Task: estimate the GAM result for ordered In0.75Ga0.25Se [Pm-3m, cubic] (remark: doubtful).
Answer: energy relative to the composition-weighted average of InSe and GaSe in their Fm-3m forms 2.753 meV/atom